PbZn6Pd7F42 [P1]
functional: r2SCAN0
density ρ: 5.14 g cm⁻³
energy above the convex hull of competing phases: 1 meV atom⁻¹

Ga₃Co₄Ta [Pmmn, #59]
functional: r2SCAN meta-GGA
density ρ: 10.55 g cm⁻³
energy above the convex hull of competing phases: 29 meV atom⁻¹
E_coh: 4.67 eV atom⁻¹
DOS at the Fermi level: 0.32 per eV per atom

Be₈BPO₆N₄ [P2₁, #4]
functional: r2SCAN+rVV10
density ρ: 3.16 g cm⁻³
energy above the convex hull of competing phases: 23 meV atom⁻¹
E_coh: 6.16 eV atom⁻¹

Hf₅Si₃ [P6₃/mcm, #193]
functional: r2SCAN meta-GGA
density ρ: 11.06 g cm⁻³
energy above the convex hull of competing phases: 38 meV atom⁻¹
E_coh: 6.51 eV atom⁻¹
DOS at the Fermi level: 0.36 per eV per atom
measured: density 10.8 g/cm³ (D8_8, possibly stabilised by C, N, O or B impurities, X-ray density)

Al₂Ru₄CsAs₂ [P4/mmm, #123]
functional: r2SCAN meta-GGA
density ρ: 6.96 g cm⁻³
E_coh: 4.71 eV atom⁻¹
DOS at the Fermi level: 0.853 per eV per atom

AlCu₄Ni₇ [Pmmm, #47]
functional: r2SCAN meta-GGA
density ρ: 8.77 g cm⁻³
energy above the convex hull of competing phases: 38 meV atom⁻¹
E_coh: 4.42 eV atom⁻¹
DOS at the Fermi level: 0.60 per eV per atom

LaZnAsO [R-3m]
functional: r2SCAN meta-GGA
density ρ: 6.29 g cm⁻³
energy above the convex hull of competing phases: 28 meV atom⁻¹
E_coh: 4.83 eV atom⁻¹

silver(II) fluoride [R3̄m, #166]
functional: r2SCAN meta-GGA
density ρ: 6.03 g cm⁻³
energy above the convex hull of competing phases: 102 meV atom⁻¹
E_coh: 2.77 eV atom⁻¹
measured: AgF2 (orthorhombic, Pbca): density 5.942 g/cm³

InSi₁₈As₆ [P1, #1]
functional: r2SCAN meta-GGA
density ρ: 3.34 g cm⁻³
energy above the convex hull of competing phases: 85 meV atom⁻¹
E_coh: 4.14 eV atom⁻¹
DOS at the Fermi level: 0.20 per eV per atom

barium thiosilicate [P2₁/m, #11]
functional: r2SCAN+rVV10
density ρ: 3.84 g cm⁻³
energy above the convex hull of competing phases: -40 meV atom⁻¹
E_coh: 5.00 eV atom⁻¹
measured: Ba2SiS4 (orthorhombic, Pnma): density 3.88 g/cm³ (direct density measurement)

WMg₂Ca₃Si₂O₁₂ [I4₁/acd, #142]
functional: r2SCAN meta-GGA
density ρ: 4.30 g cm⁻³
energy above the convex hull of competing phases: 59 meV atom⁻¹
E_coh: 6.11 eV atom⁻¹

Cd₂Cu₂MnTi₂ [I4/mmm, #139]
functional: r2SCAN meta-GGA
density ρ: 7.84 g cm⁻³
energy above the convex hull of competing phases: 27 meV atom⁻¹
E_coh: 3.32 eV atom⁻¹
DOS at the Fermi level: 0.38 per eV per atom

Hf₄CsO₇N [C2/c, #15]
functional: r2SCAN meta-GGA
density ρ: 7.02 g cm⁻³
energy above the convex hull of competing phases: 40 meV atom⁻¹
E_coh: 7.16 eV atom⁻¹

hexagonal boron nitride
functional: r2SCAN+rVV10
density ρ: 2.33 g cm⁻³
energy above the convex hull of competing phases: -1229 meV atom⁻¹
E_coh: 6.96 eV atom⁻¹
measured: density 2.25 g/cm³ (graphite-like, crystal specific gravity), cohesive energy 6.6 eV per atom (hexagonal)

PdHf [Pnma, #62]
functional: r2SCAN meta-GGA
density ρ: 12.79 g cm⁻³
energy above the convex hull of competing phases: 18 meV atom⁻¹
E_coh: 5.90 eV atom⁻¹
DOS at the Fermi level: 0.68 per eV per atom

IrLa₂Cl₂ [P3̄m1, #164]
functional: r2SCAN meta-GGA
density ρ: 6.06 g cm⁻³
energy above the convex hull of competing phases: 82 meV atom⁻¹
E_coh: 5.33 eV atom⁻¹
DOS at the Fermi level: 0.64 per eV per atom

Mg3Rh2Cu2CdSb4 [P-4m2]
functional: r2SCAN+rVV10
density ρ: 7.03 g cm⁻³
energy above the convex hull of competing phases: 32 meV atom⁻¹
E_coh: 3.52 eV atom⁻¹
DOS at the Fermi level: 0.37 per eV per atom

Cr₂Si₉C₉P₄ [R3m, #160]
functional: r2SCAN meta-GGA
density ρ: 3.61 g cm⁻³
energy above the convex hull of competing phases: 71 meV atom⁻¹
E_coh: 5.72 eV atom⁻¹

Ba₁₂TiO₂₀ [I4/mmm, #139]
functional: r2SCAN meta-GGA
density ρ: 5.74 g cm⁻³
E_coh: 5.09 eV atom⁻¹

KAcN2H2 [R-3m]
functional: r2SCAN meta-GGA
density ρ: 5.23 g cm⁻³
energy above the convex hull of competing phases: -17 meV atom⁻¹
E_coh: 3.83 eV atom⁻¹

La2Sc5Zr3C2N8 [Cm]
functional: r2SCAN meta-GGA
density ρ: 5.63 g cm⁻³
DOS at the Fermi level: 0.12 per eV per atom

BaSrSF2 [I4mm]
functional: r2SCAN meta-GGA
density ρ: 4.60 g cm⁻³
energy above the convex hull of competing phases: 95 meV atom⁻¹
E_coh: 5.12 eV atom⁻¹

strontium tungstate [P2₁/c, #14]
functional: r2SCAN+rVV10
density ρ: 6.05 g cm⁻³
energy above the convex hull of competing phases: 73 meV atom⁻¹
E_coh: 6.47 eV atom⁻¹
measured: SrWO4 (scheelite, I41/a): density 6.354 g/cm³

Ni₄AsTe₇ [P3m1, #156]
functional: r2SCAN meta-GGA
density ρ: 7.25 g cm⁻³
energy above the convex hull of competing phases: 26 meV atom⁻¹
E_coh: 3.31 eV atom⁻¹
DOS at the Fermi level: 0.48 per eV per atom